Computed values

ScB3N4 (space group Imm2), at 3 GPa | GFN1-xTB (tight binding) (remark: doubtful: it relaxed to a cell whose proportions differ from the given one's by over 8%) | volume: 8 Å³/atom